Calculated properties

We ran r2SCAN on V$_{2}$W$_{9}$Sn (space group I4/mmm) and found that its shear modulus is 118 GPa and its Young's modulus is 304 GPa. We ran r2SCAN on Ca$_{7}$Mn$_{16}$BeAs$_{16}$ (space group Cm) and found that its density is 4.60 g/cm³, its energy above competing phases is 35 meV/atom and its cohesive energy is 3.71 eV/atom. We ran r2SCAN on Rh$_{3}$Te$_{8}$ (space group R$\bar{3}$) and found that its shear modulus is 47 GPa and its Young's modulus is 113 GPa. We ran r2SCAN on a (01$\bar{1}$) slab of Hf$_{2}$Ta$_{4}$Rh$_{5}$Ir$_{2}$Sb$_{7}$ (space group P1) (remark: may be polar) and found that its surface energy is 1.75 J/m². When a (001) slab of LiAgVO$_{3}$(OH) (space group P2$_{1}$) is calculated with r2SCAN+rVV10, the surface energy is 0.34 J/m². When AgPb$_{3}$SiSe$_{4}$Br$_{3}$ (space group P6$_{3}$) is calculated with HSE06, the formation energy is -0.69 eV per atom. We ran r2SCAN on LiSr$_{2}$BiSe (space group P4/nmm) and found that its formation energy is -1.51 eV per atom. We ran r2SCAN+rVV10 on a (10$\bar{3}$) slab of NaCa$_{3}$AlAs$_{2}$Se$_{2}$ (space group C2/c) and found that its surface energy is 0.55 J/m². We ran r2SCAN on CdIn15O24 (space group R-3) (remark: the magnetic order is undecided) and found that its largest atomic moment is 0.15 μB, its magnetisation is 0.02 T, its size of the spin polarisation at Fermi level is 99 % and its lead of parallel spins over the best other order is 1.9 meV per magnetic atom. We ran r2SCAN on Ti4Co7Si4 (space group P42/nmc) and found that its formation energy is -0.68 eV per atom. We ran r2SCAN+rVV10 on CsRbSn$_{2}$I$_{6}$ (space group P2$_{1}$/m) and found that its formation energy is -1.03 eV per atom. We ran r2SCAN on the (110) surface of Cs2CuMnSe2S2 (space group Fdd2) (remark: perhaps lowered by a distortion) and found that its surface energy is 0.14 J/m². When V2TeO7 (space group P212121) is calculated with HSE06, the computed band gap is 4.12 eV. When TlLaS2 (space group R-3m) is calculated with r2SCAN+rVV10, the density is 5.87 g/cm³, the energy above competing phases is 5 meV/atom and the cohesive energy is 4.91 eV/atom. We ran r2SCAN+rVV10 on ZnVF$_{7}$ (space group Imma) and found that its formation energy is -2.82 eV per atom. When BaReO$_{4}$ (space group Cmcm) is calculated with r2SCAN, the density is 7.71 g/cm³, the energy above competing phases is 53 meV/atom, the cohesive energy is 5.81 eV/atom and the states at Fermi level is 0.27 per eV per atom.